DFT results

formula & system & method & remark & ΔE_B(O 1s) relative to the average inside the defect-free amorphous SiO₂ on the upper channel surface [eV] \\
\hline
HfO₂/SiO₂ on strained Si₀.₇₅Ge₀.₂₅(001) lattice-matched in plane to Si & O atom (bonded to 2 Si at 1.64 Å with an angle of 138°; 2.5 Å from the defect's centre; 0.1 Å into the Si0.75Ge0.25 from the Si0.75Ge0.25/SiO2 interface at the channel's lower face) at interstitial H (charge 0; spin moment 1 μB; 1.4 Å into the amorphous SiO2 from the Si0.75Ge0.25/SiO2 interface at the channel's lower face) in a stack & r²SCAN ΔSCF on HSE06 geometries & atoms' shifts narrowly missed their lab check; one small model of the interface; the alloy is an ordered stand-in; the mean of any spin-split line; includes this model's interface dipole & -1.15 \\